Calculations on Zn5SeTe4(100) surface (I-4) (t_film = 14.2 Å) with DFT (PBE) yield an electron affinity (EA) of 3.94 eV.

With DFT-LDA, we obtain for a 2D sheet of Ge2Sb2Se5 (P-3m1) (2 monolayers) a computed band gap Eg of 0.25 eV.

Calculations on the (001) surface of BaHgPb (C2/m) (6.1 Å film) with DFT (PBEsol) yield a surface energy per unit area of 0.46 J/m².

Calculations on AgInSn (Amm2) with DFT (PBEsol) yield an enthalpy of formation of -0.01 eV/atom.

Calculations on Si-site Ge (site 1 of 4) in TiPt3Si4 (Pm) (substitution level 1/16) with DFT (r2SCAN) yield a unit cell dimension a of 5.544 Å, a unit-cell edge length b of 3.579 Å, a cell parameter along the c axis of 6.204 Å, an average of the 8 shortest interatomic distances from the doping site of 2.666 Å and a ΔV_atom/V_atom of 0.643 %.

In experiments on Co (Fm-3m), the mean surface energy is 1.95 J/m² (solid at melting point). Calculations on β-Co(001) surface (t_film = 3.5 Å) with DFT (r2SCAN) (remark: doubtful: it includes the strain energy of another functional's geometry) yield a surface energy per unit area of 2.50 J/m².

With DFT (PBE), we obtain for a (0001)-oriented film of Fe3Sn (t ≈ 8 Å, outermost Sn atoms replaced with Si) a WF of 4.50 eV.

Calculations on Mg4Ag3Au (Im-3m) with DFT (PBEsol) yield a density of states within about 0.4 eV of the Fermi energy of 0.289 states/eV per atom, a frequency of the highest optical mode at Γ in the computed cell of 259.7 cm-1 and an E_mix (ref. MgAu and MgAg, both Pm-3m) of -4.113 meV per atom.

Calculations on Bi2Ge2O7 (Fd-3m) with SevenNet-l3i5+D3(BJ) (machine-learned potential) yield an average volume per atom of 12.1 Å^3/atom.

Calculations on a neutral missing In atom in ε-Au3In (Au-rich limit, 32-atom supercell) with DFT (r2SCAN) (remark: doubtful: it includes the strain energy of another functional's geometry) yield an E_form of 0.43 eV.

With DFT (PBE), we obtain for the (010) surface of IrTe2 (C2/m) (8.0 Å film) a density of states within about 0.2 eV of the Fermi energy of 0.461 states/eV per atom.

Calculations on a neutral Ge-on-Si antisite (site 2 of 2) in GeSi3O8 (C2) (24-atom cell) with DFT-LDA yield a mean outward relaxation of the nearest neighbours around the defect of 0.120 Å and a maximum displacement of a host atom from its unrelaxed position of 0.148 Å.